When MnFeZn4 (space group P4/mmm) is calculated with DFT-PBEsol, the transverse speed of sound in a polycrystal is 2.461 km/s and the elastic Debye temperature is 351.0 K. When Pt4P3N5 (space group R3) is calculated with MACE-MPA-0 (machine-learned potential), the transverse speed of sound in a polycrystal is 1.963 km/s and the elastic Debye temperature is 282.3 K. We ran PET-OMat-S (machine-learned potential) on Cu4Cd2SiGeS8 (space group Pm) and found that its transverse speed of sound in a polycrystal is 2.485 km/s and its elastic Debye temperature is 306.1 K. We ran PET-MAD-S 1.6 (machine-learned potential) on GaAlBiSb (space group Cc) and found that its transverse speed of sound in a polycrystal is 2.116 km/s and its elastic Debye temperature is 223.9 K. When Ca6SnPbNF (space group F-43m) is calculated with SevenNet-0 (machine-learned potential), the transverse speed of sound in a polycrystal is 2.009 km/s and the elastic Debye temperature is 231.6 K. We ran DFT-PBEsol on CsGaSe2 (space group C2/c) and found that its transverse speed of sound in a polycrystal is 1.236 km/s and its elastic Debye temperature is 127.5 K. When Ta2S5 (space group C2/c) is calculated with DFT-PBEsol, the transverse speed of sound in a polycrystal is 2.334 km/s and the elastic Debye temperature is 280.8 K. When ordered YAgSe1.5S0.5 (space group Cm) is calculated with PET-OMAD-S (machine-learned potential), the transverse speed of sound in a polycrystal is 1.827 km/s and the elastic Debye temperature is 210.8 K. We ran PET-MAD-S 1.6 (machine-learned potential) on Hf2TaV3C4 (space group C2) and found that its transverse speed of sound in a polycrystal is 3.499 km/s and its elastic Debye temperature is 498.5 K. We ran MACE-MPA-0+D3(BJ) (machine-learned potential) on ordered Sr3Si0.5Ge0.5O (space group Imm2) and found that its transverse speed of sound in a polycrystal is 2.546 km/s and its elastic Debye temperature is 289.7 K. We ran DFT-PBEsol on Ti3In2 (space group R-3m) and found that its transverse speed of sound in a polycrystal is 2.368 km/s and its elastic Debye temperature is 300.6 K. When CuAgZnSiSe4 (space group I-4) is calculated with DFT-PBEsol, the transverse speed of sound in a polycrystal is 2.060 km/s and the elastic Debye temperature is 245.6 K. We ran DFT-PBEsol on Lu3InC6N12 (space group R3) and found that its transverse speed of sound in a polycrystal is 2.443 km/s and its elastic Debye temperature is 332.9 K. When LaPdIn2 (space group Fm-3m) is calculated with DFT (LDA), the transverse speed of sound in a polycrystal is 0.951 km/s and the elastic Debye temperature is 115.5 K. We ran DFT-PBEsol on ordered AlP0.5As0.5 (space group R3m) and found that its transverse speed of sound in a polycrystal is 3.731 km/s and its elastic Debye temperature is 443.7 K. We ran DFT-PBEsol on Ba2La2O2S3 (space group C2/m) (remark: doubtful: it relaxed to a cell whose proportions differ from the given one's by over 8%) and found that its transverse speed of sound in a polycrystal is 2.101 km/s and its elastic Debye temperature is 238.0 K.